Crystal & System & Method & Remark & Result \\
\hline
bare noncrystalline Al$_2$O$_3$ & (dimethylamino)trimethylsilane adsorbed, 1.11 nm² periodic slab model & r2SCAN+rVV10 & one patch of a glass that a learned potential made & change in the cell's dipole moment on adsorption (positive if its positive end points outward) 0.84 e Å; ZPVE contribution to the adsorption energy 0.10 eV; harmonic ΔS of adsorption at 250 °C and 1 bar -211 J/(mol K) \\
restructured amorphous InGaZnO$_4$ surface bearing OH groups following uptake of 5.2 HCl per nm² & removal of one surface atom as GaCl3(g), in-plane supercell area: 1.16 nm2 & r2SCAN+rVV10 & not checked against measurements; a rebuilt layer, which a real surface needn't reach; an upper bound; one patch of a glass that a learned potential made & E$_{rem}$, lowest value among the sites found, any ligands sourced from the surface 4.72 eV \\
bare W(110) & MoO2Cl2 adsorbed on a full inhibitor layer of trimethoxy(propyl)silane (bound by Si(nPr)(OMe)3 → SiC5H13O2* + CH2O* + ½ H2; 2.0 per nm²), 1.48 nm² cell, gas at 10 Pa & transition-state theory on optB88-vdW//r2SCAN+rVV10 & not checked against measurements; the adsorbed precursor is ionized, so this holds only at about one per cell; the reference layer relaxed to a lower form; with estimated vibrations & log10 θ$_{mol}$,eq (fractional, non-reactive) at 400 °C -3.6 \\
one He atom on free-standing pristine monolayer InSe & transition-state structure for through-plane transport & r2SCAN+rVV10 & - & sheet deformation energy 0.17 eV; net spin magnetic moment μ$_s$ 0.00 μB \\